Simulation summary

When SrIrSi (100) (space group No. 129) (12.2 Å slab) is calculated with DFT (r2SCAN), the N(E) within ~0.2 eV of EF is 0.615 states/eV per atom.
When MgBe2P2 (11-20) (space group No. 164) (10.9 Å slab) is calculated with HSEsol, the ionisation energy is 5.14 eV.
We ran hybrid DFT (HSE06) on cesium strontium bromide (11-20) (space group No. 148) (8.1 Å slab) and found that its electron affinity is 1.97 eV.
When substitutional In on the Sc site (In_Sc) (next to 3 Sb, 2 Sc and 3 Te) in Sc10Sb3Te3 (space group No. 189) (substituted fraction x = 1/20) is calculated with DFT-PBEsol, the N(E) within ~0.4 eV of EF is 0.786 states/eV per atom.
We ran DFT-PBEsol on a neutral Al-on-Ti antisite defect (Al_Ti) in TiMo5PtAl (space group No. 25) (32-atom supercell) and found that its N(E) within ~0.4 eV of EF is 0.870 states/eV per atom.
We ran optB88-vdW on hexagonal chromium heminitride and found that its N(E) within ~0.4 eV of EF is 1.038 states/eV per atom.
We ran rVV10 on an atomically thin sheet of CoSeBr (space group No. 59) (1-layer-thick film) and found that its E_form is -0.38 eV/atom.
When ScAgGa (10-10) (space group No. 189) (12.8 Å slab) is calculated with MACE-MPA-0 (machine-learned potential), the γ_surf is 1.17 J/m^2.
We ran DFT (LDA) on the (100) surface of HgS (space group Pmn21) (9.6 Å film) and found that its electron affinity is 5.41 eV.
We ran TM on Sb substituting for Hf in HfV2O7 (space group Pa-3) (1 in 4) (remark: doubtful) and found that its net spin magnetization integrated over the cell is 0.485 μ_B and its largest local magnetic moment (spin contribution) is 0.063 μ_B.
When BaCuCrTeS2 (space group No. 11) is calculated with DFT (r2SCAN), the mean separation ⟨d⟩ between tellurium and its 3 closest neighbors is 2.754 Å and the mean separation ⟨d⟩ between sulfur and its 3 closest neighbors is 2.421 Å.
We ran PBEsol+DMFT on Zr2Ni2Au (space group No. 127) and found that its maximum dynamically screened moment of a d shell in the paramagnetic state is 0.000 μ_B, its largest instantaneous d-shell moment m_inst is 1.031 μ_B and its quasiparticle mass enhancement factor m*/mb is 1.080.
We ran hybrid DFT (HSE06) on anticotunnite dimagnesium silicide (001) (4.0 Å slab) and found that its computed lowest direct bandgap is 0.311 eV. Experiment gives bulk Mg2Si (Fm-3m) a smallest direct gap of 2.17 eV.
When Sr2MgPd4Si3 (space group No. 115) is calculated with optB88-vdW, the N(E) within ~0.4 eV of EF is 0.520 states/eV per atom.
When L10 NbIr is calculated with DFT (r2SCAN), the N(E) within ~0.4 eV of EF is 0.794 states/eV per atom.
We ran HSE12s on Ni3Fe (110) (space group No. 123) (3.5 Å slab) (remark: doubtful: it includes the strain energy of another functional's geometry) and found that its γ_surf is 1.02 J/m^2.
When Sc3ZrPd2 (space group No. 123) is calculated with DFT-PBEsol, the N(E) within ~0.2 eV of EF is 0.932 states/eV per atom, the Hill shear modulus is 39.75 GPa, the Young's modulus (Voigt–Reuss–Hill average) is 105.2 GPa, the c11 is 151.7 GPa, the c12 is 79.01 GPa and the c13 is 79.78 GPa.
We ran PET-OMat-S (machine-learned potential) on Au6In2BiSb3 (space group No. 6) and found that its E_form is -0.12 eV/atom.
We ran DFT (r2SCAN) on MgHf2Ir3 (101) (space group No. 123) (9.0 Å slab) and found that its computed bandgap is 0.00 eV.
We ran DFT (r2SCAN) on BaIrGe (100) (space group No. 129) (4.2 Å slab) and found that its average nearest-neighbour interatomic distance is 2.620 Å, its separation of the film's two opposite outermost atomic planes is 3.119 Å and its minimum distance between any two atoms is 2.398 Å.
We ran HSE12 on La2WMoC3 (space group Cm) and found that its N(E) within ~0.4 eV of EF is 0.285 states/eV per atom.
We ran DFT (LDA) on NaZnHgGaO4 (space group I-4) and found that its E_form is -1.56 eV/atom.
When SrNiGe3 (100) (space group No. 107) (8.7 Å slab) is calculated with TM (remark: doubtful), the N(E) within ~0.2 eV of EF is 0.429 states/eV per atom.
When VRu2Zn (space group P4/mmm) is calculated with PET-MAD-S 1.6 (machine-learned potential), the c44 is 68.90 GPa and the Poisson's ratio νH in the Hill approximation is 0.317.